Q: What does transition-state theory on r²SCAN+rVV10 give for the reaction Ru(EtCp)2 → C14H17Ru* + H* (by C-H scission; Ru(EtCp)2 = bis(ethylcyclopentadienyl)ruthenium) at a full inhibitor layer of ethanol (bound by EtOH → C2H5O* + ½ H2; 4.7 per nm²) on bare Cu(111) (1.48 nm² cell, gas at 10 Pa) (remark: not checked against measurements; an unconfirmed saddle; assumes that the H is carried off; the inhibitors move aside, over an unknown barrier; with estimated vibrations)?
A: The log10 of the net rate per site in s⁻¹, ignoring competing reactions (150 °C) is -11.4, the log10 of the net rate per site in s⁻¹, ignoring competing reactions (250 °C) is -9.4 and the log10 of the net rate per site in s⁻¹, ignoring competing reactions (350 °C) is -7.9.

Q: What does transition-state theory on optB88-vdW//r²SCAN+rVV10 give for the reaction [C4H9O3P]H* + MoO2Cl2 → [C4H9O3P]MoO2Cl* + HCl at a full inhibitor layer of butylphosphonic acid (bound by BuPO3H2 → PC4H10O3* + ½ H2; 5.6 per nm²), less one molecule per cell, on bare TiN(100) (1.78 nm² cell, gas at 10 Pa) (remark: not checked against measurements; from a constrained structure, not a true saddle; the adsorbed precursor is ionized, so this holds only at about one per cell; the top may be a constrained point on the way into the layer; with estimated vibrations)?
A: The log10 of the net rate per site in s⁻¹, ignoring competing reactions (250 °C) is -1.3, the log10 of the net rate per site in s⁻¹, ignoring competing reactions (400 °C) is -1.4 and the log10 of the net rate per site in s⁻¹, ignoring competing reactions (550 °C) is -1.4.

Q: What does transition-state theory on optB88-vdW//r²SCAN+rVV10 give for the reaction O-H* + MoOCl4 → O-MoOCl3* + HCl at a full inhibitor layer of acetic acid (bound by AcOH + OH* → C2H3O2* + H2O; 5.4 per nm²), less one molecule per cell, on OH-terminated amorphous Al2O3 (7.2 OH nm⁻²) (1.11 nm² cell, gas at 10 Pa) (remark: not checked against measurements; a surface atom is drawn up, over an unknown barrier; an unconfirmed saddle; one patch of a glass that a learned potential made; the reference layer relaxed to a lower form; the slab has a lower form; with estimated vibrations)?
A: The log10 of the net rate per site in s⁻¹, ignoring competing reactions (250 °C) is -6.7, the log10 of the net rate per site in s⁻¹, ignoring competing reactions (400 °C) is -5.2 and the log10 of the net rate per site in s⁻¹, ignoring competing reactions (550 °C) is -4.1.

Task: estimate the transition-state theory on HSE06-D3(BJ)//r²SCAN+rVV10 result for the reaction C6H5S* + H* → PhSH at a full inhibitor layer of benzenethiol (bound by PhSH + OH* → C6H5S* + H2O; 4.2 per nm²) on OH-terminated amorphous HfO2 (6.7 OH nm⁻²) (1.19 nm² cell) (remark: r2SCAN+rVV10 missed its lab check on layers' densities and losses; one patch of a glass that a learned potential made; the loss may only thin the layer).
Answer: log10 of the net rate per site in s⁻¹, ignoring competing reactions (150 °C) 0.2, log10 of the net rate per site in s⁻¹, ignoring competing reactions (250 °C) 3.7, log10 of the net rate per site in s⁻¹, ignoring competing reactions (350 °C) 6.0 and log10 of the net rate per site in s⁻¹, ignoring competing reactions (450 °C) 7.7

Q: What does transition-state theory on rev-vdW-DF2//r²SCAN+rVV10 give for the reaction [C4H9O3P]H* + Hf(NMe2)4 → [C4H9O3P]Hf(NMe2)3* + HNMe2 (Hf(NMe2)4 = tetrakis(dimethylamido)hafnium) at a full inhibitor layer of butylphosphonic acid (bound by BuPO3H2 → PC4H10O3* + ½ H2; 5.9 per nm²) on bare molybdenum(110) (1.54 nm² cell, gas at 10 Pa) (remark: not checked against measurements; from a constrained structure, not a true saddle; the final products' energy is unknown; with estimated vibrations)?
A: The log10 of the net rate per site in s⁻¹, ignoring competing reactions (150 °C) is -68.2, the log10 of the net rate per site in s⁻¹, ignoring competing reactions (250 °C) is -56.4 and the log10 of the net rate per site in s⁻¹, ignoring competing reactions (350 °C) is -48.3.

Task: estimate the transition-state theory on optB88-vdW//r²SCAN+rVV10 result for the reaction Ru(EtCp)2 → C14H17Ru* + H* (by C-H scission, and then H2O leaves to the gas; Ru(EtCp)2 = bis(ethylcyclopentadienyl)ruthenium) at a full inhibitor layer of acetic acid (bound by AcOH + OH* → C2H3O2* + H2O; 5.7 per nm²), less one molecule per cell, on (0001) surface of wurtzite CoO bearing 5.7 bridging OH groups per square nanometre, representing cobalt native oxide (1.40 nm² cell, gas at 10 Pa) (remark: not checked against measurements; this method nearly closes the oxide's gap; with estimated vibrations).
Answer: log10 of the net rate per site in s⁻¹, ignoring competing reactions (150 °C) -16.6, log10 of the net rate per site in s⁻¹, ignoring competing reactions (250 °C) -12.8 and log10 of the net rate per site in s⁻¹, ignoring competing reactions (350 °C) -10.3

Q: What does transition-state theory on r²SCAN+rVV10 give for the reaction HfCl4 → HfCl3* + Cl* at a full inhibitor layer of butanethiol (bound by BuSH → C4H9S* + ½ H2; 6.1 per nm²) on bare Co(0001) (1.47 nm² cell, gas at 10 Pa) (remark: not checked against measurements; an inhibitor lifts off the surface, over an unknown barrier; from a constrained structure, not a true saddle; includes a rearrangement of the surface; the final products' energy is unknown; with estimated vibrations)?
A: The log10 of the net rate per site in s⁻¹, ignoring competing reactions (150 °C) is -24.3, the log10 of the net rate per site in s⁻¹, ignoring competing reactions (250 °C) is -19.8 and the log10 of the net rate per site in s⁻¹, ignoring competing reactions (350 °C) is -16.7.

Q: What does transition-state theory on ωB97M-V//r²SCAN+rVV10 give for the reaction N-H* + Hf(NMe2)4 → N-Hf(NMe2)3* + HNMe2 (Hf(NMe2)4 = tetrakis(dimethylamido)hafnium) at a full inhibitor layer of butyltrihydroxysilane (bound by Si(nBu)(OH)3 + NH2* → SiC4H11O3* + NH3; 3.4 per nm²), less one molecule per cell, on amorphous Si3N4 with 4.3 NH2 and 4.3 NH per nm² (1.16 nm² cell, gas at 10 Pa) (remark: not checked against measurements; an unconfirmed saddle; its edge-sharing tetrahedra may be unusually reactive; one patch of a glass that a learned potential made; the reference layer relaxed to a lower form; the separated products may be too high; the slab has a lower form; with estimated vibrations)?
A: The log10 of the net rate per site in s⁻¹, ignoring competing reactions (150 °C) is -5.6, the log10 of the net rate per site in s⁻¹, ignoring competing reactions (250 °C) is -5.6 and the log10 of the net rate per site in s⁻¹, ignoring competing reactions (350 °C) is -5.8.

Q: What does transition-state theory on optB88-vdW//r²SCAN+rVV10 give for the reaction Ru(tmm)(CO)3 → Ru(tmm)(CO)2* + CO (Ru(tmm)(CO)3 = tricarbonyl(trimethylenemethane)ruthenium) at a full inhibitor layer of acetic acid (bound by AcOH + OH* → C2H3O2* + H2O; 0.7 per nm²) on methyl-functionalized amorphous SiO2 (model of SiOCH) with 2.8 Si-CH3/nm² and 1.4 OH/nm² (1.45 nm² cell, gas at 10 Pa) (remark: not checked against measurements; an unconfirmed saddle; one patch of a glass that a learned potential made; the slab may have a lower form; with estimated vibrations)?
A: The log10 of the net rate per site in s⁻¹, ignoring competing reactions (150 °C) is -12.9, the log10 of the net rate per site in s⁻¹, ignoring competing reactions (250 °C) is -10.5 and the log10 of the net rate per site in s⁻¹, ignoring competing reactions (350 °C) is -8.9.

Q: What does transition-state theory on optB88-vdW//r²SCAN+rVV10 give for the reaction Et2S → C4H9S* + H* (by C-H scission; Et2S = diethyl sulfide) on bare W(110) (1.13 nm² cell, gas at 10 Pa) (remark: r2SCAN+rVV10 missed its lab check on sticking probabilities)?
A: The log10 of the net rate per site in s⁻¹, ignoring competing reactions (150 °C) is 4.3, the log10 of the net rate per site in s⁻¹, ignoring competing reactions (250 °C) is 4.4, the log10 of the net rate per site in s⁻¹, ignoring competing reactions (350 °C) is 4.3 and the log10 of the net rate per site in s⁻¹, ignoring competing reactions (450 °C) is 4.3.

Task: estimate the transition-state theory on optB88-vdW//r²SCAN+rVV10 result for the reaction HfCp(NMe2)3 → C11H22HfN3* + H* (by C-H scission; HfCp(NMe2)3 = (cyclopentadienyl)tris(dimethylamido)hafnium) at a full inhibitor layer of butylamine (bound by BuNH2 → C4H10N* + ½ H2; 2.5 per nm²), less one molecule per cell, on bare ruthenium(0001) (1.57 nm² cell, gas at 10 Pa) (remark: not checked against measurements; an unconfirmed saddle; assumes that the H is carried off; with estimated vibrations).
Answer: log10 of the net rate per site in s⁻¹, ignoring competing reactions (150 °C) 4.1, log10 of the net rate per site in s⁻¹, ignoring competing reactions (250 °C) 4.1 and log10 of the net rate per site in s⁻¹, ignoring competing reactions (350 °C) 3.4

Q: What does transition-state theory on optB88-vdW//r²SCAN+rVV10 give for the reaction Ru(PhEt)(Et-chd·H)* + H2 → RuH(PhEt)* + Et-chd·H2 on Cu2O(100) with 5.6 bridging OH per nm² (a model of copper's native oxide), carrying the product of O-H* + Ru(PhEt)(Et-chd) → O-Ru(PhEt)(Et-chd·H)* (1.43 nm² cell, gas at 10 Pa) (remark: not checked against measurements; a lower path may exist; a spin crossing wasn't calculated; an unconfirmed saddle; its electronic state is in doubt; the path was followed in a higher electronic state; the saddle may be that of another motion; with estimated vibrations)?
A: The log10 of the net rate per site in s⁻¹, ignoring competing reactions (150 °C) is -6.5, the log10 of the net rate per site in s⁻¹, ignoring competing reactions (250 °C) is -4.5, the log10 of the net rate per site in s⁻¹, ignoring competing reactions (350 °C) is -3.1 and the log10 of the net rate per site in s⁻¹, ignoring competing reactions (450 °C) is -2.1.

Task: estimate the transition-state theory on ωB97M-V//r²SCAN+rVV10 result for the reaction Ge-H* + BuSH → Ge-SBu* + H2 (BuSH = butanethiol) on Ge(100)-(2×1):H with one H per dimer atom (1.28 nm² cell, gas at 10 Pa) (remark: r2SCAN+rVV10 missed its lab check on sticking probabilities).
Answer: log10 of the net rate per site in s⁻¹, ignoring competing reactions (150 °C) -20.3, log10 of the net rate per site in s⁻¹, ignoring competing reactions (250 °C) -16.5, log10 of the net rate per site in s⁻¹, ignoring competing reactions (350 °C) -13.8 and log10 of the net rate per site in s⁻¹, ignoring competing reactions (450 °C) -11.9

Q: What does transition-state theory on HSE06-D3(BJ)//r²SCAN+rVV10 give for the reaction O-H* + Ru(tmm)(CO)3 → O-Ru(CO)3(tmm·H)* (Ru(tmm)(CO)3 = tricarbonyl(trimethylenemethane)ruthenium) at a full inhibitor layer of butylphosphonic acid (bound by BuPO3H2 + OH* → PC4H10O3* + H2O; 3.4 per nm²) on amorphous TiO2 with 4.1 OH per nm² (1.46 nm² cell, gas at 10 Pa) (remark: not checked against measurements; from a constrained structure, not a true saddle; one patch of a glass that a learned potential made; the final products' energy is unknown; with estimated vibrations)?
A: The log10 of the net rate per site in s⁻¹, ignoring competing reactions (150 °C) is -63.8, the log10 of the net rate per site in s⁻¹, ignoring competing reactions (250 °C) is -51.8 and the log10 of the net rate per site in s⁻¹, ignoring competing reactions (350 °C) is -43.6.

Task: estimate the transition-state theory on optB88-vdW//r²SCAN+rVV10 result for the reaction Si-H* + aniline → Si-NHPh* + H2 on hydrogen-terminated silicon (110) surface with one H atom on each topmost Si (1.25 nm² cell, gas at 10 Pa) (remark: r2SCAN+rVV10 missed its lab check on sticking probabilities; with estimated vibrations).
Answer: log10 of the net rate per site in s⁻¹, ignoring competing reactions (150 °C) -19.3, log10 of the net rate per site in s⁻¹, ignoring competing reactions (250 °C) -15.8, log10 of the net rate per site in s⁻¹, ignoring competing reactions (350 °C) -13.4 and log10 of the net rate per site in s⁻¹, ignoring competing reactions (450 °C) -11.6

Task: estimate the transition-state theory on r²SCAN+rVV10 result for the reaction Si-H* + MoO2Cl2 → Si-MoO2Cl* + HCl on 4H-SiC(0001) slab with every top-layer silicon atom terminated by one hydrogen atom (0.98 nm² cell, gas at 10 Pa) (remark: this method missed its lab check on sticking probabilities; a lower path may exist; on the hexagonally stacked one of this polytype's two terraces; with estimated vibrations).
Answer: log10 of the net rate per site in s⁻¹, ignoring competing reactions (150 °C) -29.3, log10 of the net rate per site in s⁻¹, ignoring competing reactions (250 °C) -23.9, log10 of the net rate per site in s⁻¹, ignoring competing reactions (350 °C) -20.1 and log10 of the net rate per site in s⁻¹, ignoring competing reactions (450 °C) -17.4

Q: What does transition-state theory on ωB97M-V//r²SCAN+rVV10 give for the reaction HfCp(OMe)3 → Hf(C5H5)(OMe)2* + OMe* (HfCp(OMe)3 = (cyclopentadienyl)trimethoxohafnium) on amorphous WO3, OH coverage 4.1 nm⁻² (native WOx model) (1.46 nm² cell, gas at 10 Pa) (remark: r2SCAN+rVV10 missed its lab check on sticking probabilities; a lower path may exist; a structure isn't fully relaxed; one patch of a glass that a learned potential made; other bonds change too; the adsorbed molecule has a nearly broken bond; the product can fall back, so it assumes a further step that takes 1 s; with estimated vibrations)?
A: The log10 of the net rate per site in s⁻¹, ignoring competing reactions (150 °C) is -4.5, the log10 of the net rate per site in s⁻¹, ignoring competing reactions (250 °C) is -4.6, the log10 of the net rate per site in s⁻¹, ignoring competing reactions (350 °C) is -6.8 and the log10 of the net rate per site in s⁻¹, ignoring competing reactions (450 °C) is -8.5.

Q: What does transition-state theory on rev-vdW-DF2//r²SCAN+rVV10 give for the reaction Ru(chd)(CO)3 → Ru(chd)(CO)2* + CO* (with further changes of bonds; Ru(chd)(CO)3 = tricarbonyl(1,3-cyclohexadiene)ruthenium) on clean TiSi2(001) with the C54 structure (1.57 nm² cell, gas at 10 Pa) (remark: this method missed its lab check on sticking probabilities; includes a rearrangement of the surface; other bonds change too; the adsorbed molecule has a nearly broken bond; the slab has a lower form; with estimated vibrations)?
A: The log10 of the net rate per site in s⁻¹, ignoring competing reactions (150 °C) is 4.0, the log10 of the net rate per site in s⁻¹, ignoring competing reactions (250 °C) is 4.1, the log10 of the net rate per site in s⁻¹, ignoring competing reactions (350 °C) is 4.0 and the log10 of the net rate per site in s⁻¹, ignoring competing reactions (450 °C) is 3.9.

Task: estimate the transition-state theory on optB88-vdW//r²SCAN+rVV10 result for the reaction N-H* + GeCl4 → N-GeCl3* + HCl on amorphous Si2N2O surface terminated with 1.7 NH2, 3.4 OH and 3.4 NH groups per nm² (1.18 nm² cell, gas at 10 Pa) (remark: r2SCAN+rVV10 missed its lab check on sticking probabilities; includes a surface proton's move; its edge-sharing tetrahedra may be unusually reactive; one patch of a glass that a learned potential made; the slab has a lower form).
Answer: log10 of the net rate per site in s⁻¹, ignoring competing reactions (150 °C) -0.4, log10 of the net rate per site in s⁻¹, ignoring competing reactions (250 °C) -0.5, log10 of the net rate per site in s⁻¹, ignoring competing reactions (350 °C) -0.6 and log10 of the net rate per site in s⁻¹, ignoring competing reactions (450 °C) -0.6